Calculated properties

According to HSE06, CaHfV₂O₈(100) in No. 119 (10.5 Å thick film) has an ionization potential of 8.45 eV.

According to r2SCAN, PbFe₂HfO₆ in No. 31 (remark: not the ground state) has an energy of formation of -2.08 eV per atom.

At the r2SCAN level, substitutional Cu on the Si site in B20 CoSi (on 1 of 16 sublattice sites) shows a substitution energy of 1.61 eV.

At the PBEsol+DMFT level, ScPd₅Ge₂ in No. 71 shows a largest lasting moment of a d shell in the paramagnet of 0.023 μB, a largest instantaneous moment of a d shell of 0.727 μB and a mass enhancement of the quasiparticles of 1.023.

According to r2SCAN, Pt₇Pd₂(0001) in No. 162 (13.5 Å thick film) has a surface energy of 1.59 J/m².

At the r2SCAN level, SrCaIrAuIn₄ in No. 1 shows a density of 8.459 g/cm³, a mean distance to the nearest neighbour of 2.848 Å, a lattice constant a of 5.871 Å, a lattice constant b of 8.631 Å, a lattice constant c of 9.066 Å and a mean distance from Sr to its 13 nearest neighbours of 3.430 Å.

According to rSCAN, the (110) surface of ZrSnS4 in Imma (7.7 Å film) (remark: doubtful: it includes the strain energy of another functional's geometry) has a surface energy of 0.42 J/m².

At the r2SCAN level, substitutional Se on the S site (site 1 of 3) in wurtzite-stannite Cu₂CdSiS₄ (on 1 of 16 sublattice sites) shows a calculated widest gap near the Fermi level of 1.379 eV and a calculated gap between filled and empty levels of 1.379 eV. In experiments on undoped Cu2CdSiS4 (orthorhombic, Pmn21), the band gap is 2.45 eV.

According to MACE-MPA-0 (machine-learned potential), Ba3AsPO2Se6 in P3m1 (remark: doubtful: the cell and its end members may not have kept one structure) has an energy of mixing from Ba3P2O2Se6 and Ba3As2O2Se6 in the P-3m1 structure of 0.660 meV/atom.

At the TM level, BaMg₆Al₂ in No. 123 shows a density of states within about 0.4 eV of the Fermi level of 0.443 states/eV per atom.

According to r2SCAN, C substituting for N (site 3 of 3) in PbN3Br in Pnma (1 in 24) has a substitution energy of 2.34 eV.

According to HSEsol, a neutral W vacancy (next to 6 S) in W₃MoS₆Se₂ in No. 187 (supercell of 36 atoms) has a calculated widest gap near the Fermi level of 0.843 eV and a calculated gap between filled and empty levels of 0.843 eV.

At the rev-vdW-DF2 level, a neutral Bi-on-Hf antisite (site 1 of 2) in Hf₄SnC₂Bi in No. 187 (relative to the pure elements, supercell of 32 atoms) (remark: doubtful: it includes the strain energy of another functional's geometry) shows a defect formation energy of 4.80 eV.

At the PBEsol level, substitutional Pd on the Ni site in FeNiZn₂ in No. 123 (on 1 of 8 sublattice sites) shows a density of states within about 0.4 eV of the Fermi level of 0.583 states/eV per atom, a spin polarisation near the Fermi level of -39.67 %, a net spin moment of the cell of 17.82 μB and a largest spin moment on one atom of 2.381 μB.

At the HSE06 level, Ga2GeSe in I-42d shows a calculated band gap of 1.10 eV.

According to PBEsol, BaSr₄Ca(110) in No. 123 (6.7 Å thick film) (remark: doubtful: the cells may differ in a second way, such as a distortion that only some of them made, so their differences needn't come from the stated change) has a density of states within about 0.2 eV of the Fermi level of 1.419 states/eV per atom.